According to r²SCAN, TiAuGa (P63/mmc) has an average spin moment per Ti atom including induced moments of 1.06 μB.
According to r²SCAN, TbZn12 (I4/mmm) has an average Tb Bader charge of 1.48 e and an average Zn Bader charge of -0.12 e.
According to r²SCAN, La2Pd3GaSn4 (P-4m2) has a lightness in the CIE L*a*b* color space of 78, an a* of 2, a CIE 1976 b* coordinate of 4 and a chroma in the CIE L*a*b* colour space of 4.
At the r²SCAN level, Cr2C (Pnma) shows a formation energy of 0.05 eV per atom.
At the r²SCAN+rVV10 level, C16H20MnN8O6 (P-1) shows a nitrogen 2p occupation number per atom of 3.1, a DOS-weighted average of E − E_VBM over occupied N 2p states of -5.84 eV, a hydrogen 1s occupation number per atom of 0.6 and a DOS-weighted average of E − E_VBM over occupied H 1s states of -7.49 eV.
According to r²SCAN, Sc2MgAl (P4/mmm) has a nearest-neighbour Sc–Al distance of 2.96 Å and a closest Mg–Mg contact distance of 3.16 Å.
According to r²SCAN, ZrNb2Al (Cmcm) has a zirconium 4d occupation number per atom of 3.0, a centroid of the occupied Zr 4d PDOS (EF = 0) of -1.37 eV, a niobium 4d occupation number per atom of 4.3, a centroid of the occupied Nb 4d PDOS (EF = 0) of -1.73 eV, an aluminum 3p occupation number per atom of 2.3 and a centroid of the occupied Al 3p PDOS (EF = 0) of -2.04 eV.
At the r²SCAN+rVV10 level, BaMnSe3 (C2/c) shows an avg. Bader vol. (Ba) of 27.0 Å3, an avg. Bader vol. (Mn) of 10.1 Å3 and an avg. Bader vol. (Se) of 29.6 Å3.
According to r²SCAN, Zr3PN6 (Cmc21) has a Re(ε) at 633 nm of 5.7 and an imaginary part of the dielectric constant at a wavelength of 633 nm of 1.8.
At the r²SCAN shifted to the HSE06 gap level, Ag2Sc2HfS6 (P-31m) shows a computed offset of the absorption onset above the band gap of 0.46 eV, a direct absorption onset at α = 10 μm⁻¹ of 2.42 eV, an α_dir(589 nm) of 0.00 per μm and a η_max of an ideal 0.5 μm thick solar cell (direct transitions only) of 12.4 %.
At the r²SCAN level, Ti3Cr2Si3 (P63/mcm) shows a principal component of the electric field gradient at the titanium site of 1.34 ×10²¹ V/m², an asymmetry parameter of the electric field gradient at Ti of 0.48, an abs(CQ) for Ti of 7.99 MHz, a highest Ti NQR frequency of 1.67 MHz, a principal component of the electric field gradient at the chromium site of -2.20 ×10²¹ V/m² and an asymmetry parameter of the electric field gradient at Cr of 0.00.
According to r²SCAN+rVV10, CsK2InBr4 (P2/m) has a density of states effective mass for electrons of 0.70 m_e, a NC (300 K) of 1.5e+19 per cm³, an energy difference between the first and second conduction bands of 0.83 eV, a hole effective mass mp* of 3.4 m_e, a density of states effective mass of holes of 5.9 m_e and an effective valence band density of states (300 K) of 3.6e+20 per cm³.